According to Tersoff (force field), SiGe in Pmm2 (biaxially strained by +3% in the (001) plane, cell otherwise fixed) has an elastic strain energy of 22.34 meV per atom and a mean in-plane stress σ∥ (positive = tensile) of 5.260 GPa.

At the PBE level, Rb2CdHfSe4 in P-6m2 (biaxially strained by +1.5% in the (0001) plane, cell otherwise fixed) shows an elastic strain energy of 3.178 meV per atom and a mean in-plane stress σ∥ (positive = tensile) of 0.954 GPa.

According to PET-OMat-S (machine-learned potential), Ba2Ni5Ge4 in C2/m (-1.6% biaxial strain parallel to (010)) has an elastic strain energy of 4.498 meV per atom and a mean in-plane stress σ∥ (positive = tensile) of -2.383 GPa.

According to PET-OMAD-S (machine-learned potential), a 2D sheet of Sc2Ge2Se5 (biaxial strain ε∥ = -1%) has an elastic strain energy of 1.342 meV per atom and an avg. in-plane σ2D (tension > 0) of -1.506 N/m.

According to PBE+D3(BJ), CsKO in F-43m (-0.8% biaxial strain parallel to (111)) has an elastic strain energy of -0.187 meV per atom and a mean in-plane stress σ∥ (positive = tensile) of 0.078 GPa.

According to PBE, In2AsP in P-4m2 (+2% strain along the [001] axis, no transverse cell relaxation) has an elastic strain energy of 2.725 meV per atom and a σ (uniaxial, tension positive) of 1.538 GPa.

According to PET-OMAD-S (machine-learned potential), In5N2P2As in I-4m2 (+2% biaxial strain parallel to (001)) has an elastic strain energy of 5.189 meV per atom and a mean in-plane stress σ∥ (positive = tensile) of 1.895 GPa.

According to GFN1-xTB (tight binding), rock-salt lead(II) selenide in Fm-3m (uniaxial strain ε = -1% along [111]) has an elastic strain energy of 0.392 meV per atom and a σ (uniaxial, tension positive) of -0.482 GPa.